Calculated properties

r2SCAN+rVV10 predicts that MnPtSe$_4$ (C2/m) has an elastic constant C$_{11}$ of 41.2 GPa, an elastic constant C$_{12}$ of 37.5 GPa, an elastic constant C$_{13}$ of 28.0 GPa, an elastic constant C$_{22}$ of 139 GPa, an elastic constant C$_{23}$ of 25.8 GPa and an elastic constant C$_{33}$ of 114 GPa.
r2SCAN meta-GGA predicts that BiFeSc$_4$ (C2/c) has an elastic constant C$_{46}$ of -2.9 GPa.
r2SCAN meta-GGA gives MnAu12Zn3 (P-6m2) an average volume per atom of 16.7 Å^3/atom.
r2SCAN meta-GGA predicts that Mg4Sn2Bi (P21/m) has a real permittivity ε′ at 633 nm of -9.4 and a dielectric loss factor ε″ at 633 nm wavelength of 25.